DFT results

When silver indium diselenide [No. 166] is calculated with HISS, the calculated largest gap near EF is 0.688 eV and the calculated energy of the lowest unoccupied state relative to the highest occupied state is 0.688 eV. Experimentally, AgInSe2 (I-42d) has a band gap of 1.18 eV.

We ran r2SCAN+rVV10 on a substitutional Sb impurity at the Pb site (SbPb) in lead titanium oxide [No. 11] (1 in 6) and found that its calculated largest gap near EF is 3.022 eV and its calculated energy of the lowest unoccupied state relative to the highest occupied state is 0.168 eV.

When a substitutional Na impurity at the Li site (NaLi) in layered lithium niobite (12.5% Na) is calculated with hybrid DFT (HSE06), the calculated largest gap near EF is 2.397 eV and the calculated energy of the lowest unoccupied state relative to the highest occupied state is 2.397 eV.

We ran DFT (r2SCAN) on S substituting for O (4-fold site) in KLaTi2O6 [C2/m] (1 in 18) and found that its calculated largest gap near EF is 3.417 eV and its calculated energy of the lowest unoccupied state relative to the highest occupied state is 3.417 eV.

When a substitutional N impurity at the O site (N_O) in vanadium(III) oxyfluoride [No. 62] (1 in 8) is calculated with HISS, the calculated largest gap near EF is 3.912 eV, the calculated energy of the lowest unoccupied state relative to the highest occupied state is 3.912 eV, the M_tot per cell is 15 μB and the maximum local spin moment is 1.705 μB.

When CaPbSn2O6 [No. 38] is calculated with DD-r2SCANH, the calculated largest gap near EF is 4.197 eV and the calculated energy of the lowest unoccupied state relative to the highest occupied state is 4.197 eV.

When a substitutional Mg impurity at the Si site (MgSi) in hafnon (hafnium orthosilicate) (1 in 6) is calculated with hybrid DFT (HSE06), the calculated largest gap near EF is 5.757 eV, the calculated energy of the lowest unoccupied state relative to the highest occupied state is 0.394 eV, the M_tot per cell is 2 μB and the maximum local spin moment is 0.357 μB. In the lab, undoped HfSiO4 (amorphous) shows a band gap of 6.0 eV.

When P substituting for S (site 2 of 5) in a sheet of ZrSn4S10 (1 in 20) is calculated with HISS, the calculated largest gap near EF is 1.369 eV, the calculated energy of the lowest unoccupied state relative to the highest occupied state is 1.369 eV, the M_tot per cell is 1 μB and the maximum local spin moment is 0.522 μB.